[r2SCAN] TaP (I41md): theoretical ε(lowest unoccupied) − ε(highest occupied) = 0.000 eV
[M06-SX] cesium hexachlororuthenate(IV) (Fm-3m): theoretical ε(lowest unoccupied) − ε(highest occupied) = 2.103 eV, maximum local spin moment = 1.697 μB
[rVV10] MnTe2S6 (C2/m): theoretical ε(lowest unoccupied) − ε(highest occupied) = 0.106 eV
[HSE06] SnGe6Si (Pm), In substituting for Sn, 1 in 4: theoretical ε(lowest unoccupied) − ε(highest occupied) = 0.000 eV
[HSE06+D3(BJ)] bismuth selenoiodide (P2_1/m), tellurium substitutional on iodine (Te_I), 1/8 substitution: theoretical ε(lowest unoccupied) − ε(highest occupied) = 0.000 eV
[WC] Th3As4 (I-43d), Ge substituting for As, 1 in 16: theoretical ε(lowest unoccupied) − ε(highest occupied) = 0.000 eV
[PBEsol] Mg2ZnBN3 (P6_3/mmc), arsenic substitutional on nitrogen (As_N) (5-fold site), dopant: As, 16.7%: theoretical ε(lowest unoccupied) − ε(highest occupied) = 0.000 eV
[r2SCAN] In3Al2P3Sb2 (Cm): theoretical ε(lowest unoccupied) − ε(highest occupied) = 0.037 eV
[HISS] Ba2LaRuO6 (P-1), neutral O vacancy (site 2 of 3), 30-atom cell (remark: not the ground state): theoretical ε(lowest unoccupied) − ε(highest occupied) = 1.286 eV, net spin magnetic moment per cell = 7 μB, maximum local spin moment = 1.997 μB
[HSE06] Sc2In3AlN6 (P2/m), lead substitutional on indium (Pb_In) (site 1 of 2), 1/6 substitution: theoretical ε(lowest unoccupied) − ε(highest occupied) = 0.000 eV
[optB86b-vdW] silver gallium oxide (Pna2_1), selenium substitutional on oxygen (Se_O) (3-fold site), 1/16 substitution: theoretical ε(lowest unoccupied) − ε(highest occupied) = 0.000 eV
[DD-PBE0] RbInMo2O8 (P-3m1), F substituting for O (1-fold site), 1 in 24: theoretical ε(lowest unoccupied) − ε(highest occupied) = 4.402 eV, net spin magnetic moment per cell = 1 μB
[PBEsol] Ge2Si7C (Imm2): theoretical ε(lowest unoccupied) − ε(highest occupied) = 0.000 eV
[PBEsol] Hf2WIrO8 (Cmmm): theoretical ε(lowest unoccupied) − ε(highest occupied) = 0.000 eV
[HSE06] CsMg4SbBi2 (P4/mmm), neutral bismuth interstitial (Bi_i), simulation box of 32 atoms: theoretical ε(lowest unoccupied) − ε(highest occupied) = 0.000 eV
[r2SCAN] Mo2S3Te (Pmm2), neutral molybdenum vacancy (V_Mo) (site 1 of 4), simulation box of 24 atoms: theoretical ε(lowest unoccupied) − ε(highest occupied) = 0.000 eV
[LDA] PtSSe (R-3m): theoretical ε(lowest unoccupied) − ε(highest occupied) = 0.097 eV
[PBEsol] hexagonal YGaO3 (P6_3cm), selenium substitutional on gallium (Se_Ga), 1/6 substitution: theoretical ε(lowest unoccupied) − ε(highest occupied) = 0.194 eV
[HSE06] vanadyl molybdate (P4/n), indium substitutional on vanadium (In_V), 1/4 substitution: theoretical ε(lowest unoccupied) − ε(highest occupied) = 1.847 eV, net spin magnetic moment per cell = 2 μB, maximum local spin moment = 0.995 μB
[PBEsol+D3(BJ)] In5Ga2P6As (R3m), cadmium substitutional on gallium (Cd_Ga) (next to 4 P), 1/6 substitution: theoretical ε(lowest unoccupied) − ε(highest occupied) = 0.000 eV
[r2SCAN] SnGe14Si (R3m), neutral germanium vacancy (V_Ge) (site 9 of 14), simulation box of 48 atoms: theoretical ε(lowest unoccupied) − ε(highest occupied) = 0.000 eV
[rVV10] β-As2Te3 (R-3m), Si substituting for Te (3-fold site), 1 in 21: theoretical ε(lowest unoccupied) − ε(highest occupied) = 0.000 eV
[PBEsol] PbSn3Te4 (Cmmm), chlorine substitutional on tellurium (Cl_Te) (next to 2 Pb and 4 Sn), 1/16 substitution: theoretical ε(lowest unoccupied) − ε(highest occupied) = 0.000 eV
[DD-RSH-CAM] zircon-type lanthanum vanadate, palladium substitutional on vanadium (Pd_V), 1/6 substitution: theoretical ε(lowest unoccupied) − ε(highest occupied) = 3.873 eV, net spin magnetic moment per cell = 1 μB, maximum local spin moment = 0.187 μB